DFT results

| compound | space group | method | remark | mixing enthalpy with respect to P4/mmm LaAg2AlIn and P4/mmm LaAg2CdIn [meV/atom] |
|---|---|---|---|---|
| La2Ag4AlCdIn2 | P4mm | MACE-MPA-0 (machine-learned potential) | doubtful: the cell and its end members may not have kept one structure | -3.363 |